Calculated properties

According to r²SCAN + T-matrix and Boltzmann transport, a Mg dopant on a C site (MgC) in 3C-silicon carbide [F-43m, cubic] (neutral, Mg relaxed off the site, like an interstitial beside a vacancy, 1e20 defects/cm³) (remark: this method missed its lab check) has an average phonon-defect relaxation rate 1/τ at 2 THz, force-constant change only of 0.72 ns⁻¹, an average phonon-defect relaxation rate 1/τ at 3 THz, force-constant change only of 5.1 ns⁻¹, an average phonon-defect relaxation rate 1/τ at 4 THz, force-constant change only of 30 ns⁻¹, an average phonon-defect relaxation rate 1/τ at 6 THz, force-constant change only of 270 ns⁻¹, an average phonon-defect relaxation rate 1/τ at 8 THz, force-constant change only of 200 ns⁻¹ and an average phonon-defect relaxation rate 1/τ at 12 THz, force-constant change only of 210 ns⁻¹.

According to PBEsol (partly with r²SCAN force constants) + T-matrix and Boltzmann transport, Fe on Ga's site in alpha-Ga2O3 [R-3c] (charge +2, 3 unpaired electrons, no free-carrier scattering, 1e20 defects/cm³) (remark: the same calculation in r2SCAN missed its lab check on dopants that give free carriers; the defect's scattering is probably a little low; leaves out scattering by the defect's spin or reorientation) has an average phonon-defect relaxation rate 1/τ at 1.5 THz, force-constant change only of 1.7 ns⁻¹, an average phonon-defect relaxation rate 1/τ at 2 THz, force-constant change only of 7.1 ns⁻¹, an average phonon-defect relaxation rate 1/τ at 3 THz, force-constant change only of 96 ns⁻¹, an average phonon-defect relaxation rate 1/τ at 4 THz, force-constant change only of 66 ns⁻¹, an average phonon-defect relaxation rate 1/τ at 6 THz, force-constant change only of 87 ns⁻¹ and an average phonon-defect relaxation rate 1/τ at 8 THz, force-constant change only of 110 ns⁻¹.

According to HSE06 (partly with r²SCAN force constants) + T-matrix and Boltzmann transport, Fe on Zr's site in monoclinic ZrO2 [P21/c] (charge -1, 5 unpaired electrons, no free-carrier scattering, 1e20 defects/cm³) (remark: the same calculation in r2SCAN missed its lab check on dopants that give free carriers; the defect's scattering is probably a little low; leaves out scattering by the defect's spin or reorientation; the host's anharmonic force constants fit less well than usual) has an average phonon-defect relaxation rate 1/τ at 1.5 THz, force-constant change only of 4.4 ns⁻¹, an average phonon-defect relaxation rate 1/τ at 2 THz, force-constant change only of 32 ns⁻¹, an average phonon-defect relaxation rate 1/τ at 3 THz, force-constant change only of 76 ns⁻¹, an average phonon-defect relaxation rate 1/τ at 4 THz, force-constant change only of 85 ns⁻¹, an average phonon-defect relaxation rate 1/τ at 6 THz, force-constant change only of 74 ns⁻¹ and an average phonon-defect relaxation rate 1/τ at 8 THz, force-constant change only of 93 ns⁻¹.

According to HSE06 (partly with r²SCAN force constants) + T-matrix and Boltzmann transport, a Se dopant on an O site (SeO) in bixbyite indium(III) oxide (charge +4, Se relaxed off the site, like an interstitial beside a vacancy, no free-carrier scattering, 1e20 defects/cm³) (remark: the same calculation in r2SCAN missed its lab check on dopants that give free carriers; the defect's scattering is probably a little low) has an average phonon-defect relaxation rate 1/τ at 0.5 THz, force-constant change only of 0.65 ns⁻¹, an average phonon-defect relaxation rate 1/τ at 1 THz, force-constant change only of 15 ns⁻¹, an average phonon-defect relaxation rate 1/τ at 1.5 THz, force-constant change only of 170 ns⁻¹, an average phonon-defect relaxation rate 1/τ at 2 THz, force-constant change only of 270 ns⁻¹, an average phonon-defect relaxation rate 1/τ at 3 THz, force-constant change only of 210 ns⁻¹ and an average phonon-defect relaxation rate 1/τ at 4 THz, force-constant change only of 200 ns⁻¹.